r²SCAN gives P(O) in monoclinic HfO2 in P2_1/c (charge -1, on the O site with 3 Hf at 2.04 to 2.14 Å, atom: Hf with 6 O at 2.05 to 2.35 Å and 1 P at 2.38 Å, 2.4 Å from the defect) a Bader charge of Hf (ground state) of 2.44 e and a change in the Bader charge of Hf (from the perfect crystal) of -0.21 e.
r²SCAN predicts that the Ga(Hf)–H(i) pair in monoclinic HfZrO4 in Pc (polar orthorhombic phase, Hf and Zr in alternate (001) planes, charge -2, atom: Hf with 1 H at 1.98 Å and 7 O at 2.06 to 2.47 Å, 2.0 Å from the defect) has a Bader charge of Hf (ground state) of 2.59 e and a change in the Bader charge of Hf (from the perfect crystal) of -0.08 e.
r²SCAN predicts that a Hf atom (bonded to 6 O at 1.96 to 2.45 Å; 5.5 Å into the amorphous HfO2 from the electrode's outer plane) in a stack of TiN(001)/amorphous HfO2/TiN(001) with an excess of 5.2 O atoms nm⁻² (remark: one small model of the interface; the stack has a lower, rebuilt form) has a Bader charge of Hf (ground state) of 2.72 e and a gain of electrons on the atom with a core hole (in the bands within about 1 eV of the Fermi level) of 0.21.
r²SCAN on r²SCAN+rVV10 geometries gives a Hf atom (bonded to 4 Br, and to O of the surface) of intact adsorbed HfBr4 on TMS-functionalized α-cristobalite SiO2(101) with 2.4 O-TMS and 2.4 OH per nm² (coverage 0.61 per nm²) (remark: one of several forms of this termination) a Bader charge of Hf (ground state) of 2.24 e, a Bader charge of Hf (with the core hole, counting its charge) of 2.14 e and an adsorbate's gain of Bader electrons with the core hole (which overstates the charge transfer) of 0.20.
r²SCAN on r²SCAN+rVV10 geometries predicts that a Hf atom (in C8H23HfN4; bonded to 4 N) of reacted Hf(NMe2)4 (split into C8H23HfN4 (on W) and H (on W)) on W(110) (clean surface) (coverage 0.88 per nm²) (remark: other products may be lower) has a Bader charge of Hf (ground state) of 2.15 e, a Bader charge of Hf (with the core hole, counting its charge) of 1.89 e and an adsorbate's gain of Bader electrons with the core hole (which overstates the charge transfer) of 1.07.
r²SCAN on r²SCAN+rVV10 geometries predicts that a Hf atom (in Cl3Hf; bonded to 3 Cl, and to 3 N of the surface) of the adsorbed product of the step HfCl4 → HfCl3* + Cl* on clean (0001) surface of β-Si3N4 (coverage 0.67 per nm²) (remark: the surface is metastable, as it has a lower form; the product may have lower forms; less sure, as electrons probably drifted into a level that the hole pulls down) has a Bader charge of Hf (with the core hole, counting its charge) of 2.34 e and an adsorbate's gain of Bader electrons with the core hole (which overstates the charge transfer) of 0.81.